DFT results

Compound, Space group, Functional, Result
SmRuSi, P4/nmm, r²SCAN, average Sm Bader charge 1.39 e; average Ru Bader charge -1.03 e; average Si Bader charge -0.36 e
NaLaTe₂O₆, C2/c, r²SCAN, average Na Bader charge 0.88 e; average La Bader charge 2.25 e; average Te Bader charge 2.33 e; average O Bader charge -1.30 e
Mo₆Co₆C, Fd3̄m, r²SCAN, average Mo Bader charge 0.55 e; average Co Bader charge -0.29 e; average C Bader charge -1.58 e
Ti₃SnO, Pm3̄m, r²SCAN, average Ti Bader charge 1.10 e; average Sn Bader charge -1.75 e; average O Bader charge -1.55 e
TlInSiF₆, P3m1, r²SCAN, average Tl Bader charge 0.91 e; average In Bader charge 0.97 e; average Si Bader charge 3.41 e; average F Bader charge -0.88 e
LaSc₆Zr₂, P6̄m2, r²SCAN, average La Bader charge -0.09 e; average Sc Bader charge 0.48 e; average Zr Bader charge -1.21 e
Ti₂CrB₆, P6/mmm, r²SCAN, average Ti Bader charge 1.53 e; average Cr Bader charge 1.10 e; average B Bader charge -0.69 e
Li₃Pa₃VSe₈, R3̄m, r²SCAN, average Li Bader charge 0.91 e; average Pa Bader charge 1.99 e; average V Bader charge 1.26 e; average Se Bader charge -1.24 e
La₆RhAu₂, P2₁/c, r²SCAN, average La Bader charge 0.96 e; average Rh Bader charge -1.78 e; average Au Bader charge -1.99 e
SrAu₂GaSn, I4̄m2, r²SCAN, average Sr Bader charge 1.46 e; average Au Bader charge -1.07 e; average Ga Bader charge 0.29 e; average Sn Bader charge 0.39 e
SrCaNi4Si2, P-6m2, r²SCAN, average Sr Bader charge 1.34 e; average Ca Bader charge 1.40 e; average Ni Bader charge -0.61 e; average Si Bader charge -0.15 e
Sr₂Ag₄In₃Al, P4̄m2, r²SCAN, average Sr Bader charge 1.40 e; average Ag Bader charge -0.81 e; average In Bader charge -0.06 e; average Al Bader charge 0.61 e
NaRa₄CuO₄(CO₃)₂, I4̄2m, r²SCAN, average Na Bader charge 0.88 e; average Ra Bader charge 1.63 e; average Cu Bader charge 1.15 e; average C Bader charge 2.33 e; average O Bader charge -1.32 e
PtGa₈O₈, Fm3̄m, r²SCAN, average Pt Bader charge -1.47 e; average Ga Bader charge 1.52 e; average O Bader charge -1.33 e
W₂FeB₂, P4/mbm, r²SCAN, average W Bader charge 0.84 e; average Fe Bader charge 0.26 e; average B Bader charge -0.97 e
Ce₃Ni₂Sn₇, Cmmm, r²SCAN, average Ce Bader charge 1.38 e; average Ni Bader charge -0.58 e; average Sn Bader charge -0.42 e
K3CdPu2O9, Cm, r²SCAN+U, average K Bader charge 0.86 e; average Cd Bader charge 1.41 e; average Pu Bader charge 2.70 e; average O Bader charge -1.04 e
Nb₂VRu, P4/mmm, r²SCAN, average Nb Bader charge 0.58 e; average V Bader charge 0.34 e; average Ru Bader charge -1.49 e
RbYMgTe₃, Cmcm, r²SCAN+rVV10, average Rb Bader charge 0.81 e; average Y Bader charge 1.88 e; average Mg Bader charge 1.60 e; average Te Bader charge -1.43 e
C₁₃H₉ClF₅N, Pc, r²SCAN+rVV10, average C Bader charge 0.28 e; average H Bader charge 0.18 e; average N Bader charge -1.15 e; average Cl Bader charge -0.75 e; average F Bader charge -0.68 e
Li4ThSe4, C2/m, r²SCAN, average Li Bader charge 0.89 e; average Th Bader charge 2.22 e; average Se Bader charge -1.45 e
Ag₂PoSe₃, C2/c, r²SCAN+rVV10, average Ag Bader charge 0.39 e; average Po Bader charge 1.00 e; average Se Bader charge -0.60 e
Na2BaPbSb2, Pmc21, r²SCAN+rVV10, average Na Bader charge 0.81 e; average Ba Bader charge 1.28 e; average Pb Bader charge -0.03 e; average Sb Bader charge -1.43 e
MgMnF₄, C2/c, r²SCAN+U, average Mg Bader charge 1.80 e; average Mn Bader charge 1.67 e; average F Bader charge -0.87 e
Mn₄InGeC₂, P6̄m2, r²SCAN, average Mn Bader charge 0.87 e; average In Bader charge -0.20 e; average Ge Bader charge -0.45 e; average C Bader charge -1.41 e
NaBiF₄, P4/mmm, r²SCAN, average Na Bader charge 0.91 e; average Bi Bader charge 2.27 e; average F Bader charge -0.80 e
AgCoS2, R3m, r²SCAN, average Ag Bader charge 0.40 e; average Co Bader charge 0.81 e; average S Bader charge -0.61 e
FeRuIrGe, F4̄3m, r²SCAN, average Fe Bader charge 0.79 e; average Ru Bader charge -0.33 e; average Ir Bader charge -0.94 e; average Ge Bader charge 0.48 e
baddeleyite TiO₂, -, r²SCAN, average Ti Bader charge 2.34 e; average O Bader charge -1.17 e
CoGeOSe, Pca2₁, r²SCAN, average Co Bader charge 0.94 e; average Ge Bader charge 1.17 e; average O Bader charge -1.29 e; average Se Bader charge -0.82 e
CoZn₁₃, C2/m, r²SCAN, average Co Bader charge -0.40 e; average Zn Bader charge 0.03 e
Y₆CoCl₁₀, P1̄, r²SCAN+rVV10, average Y Bader charge 1.79 e; average Co Bader charge -2.78 e; average Cl Bader charge -0.80 e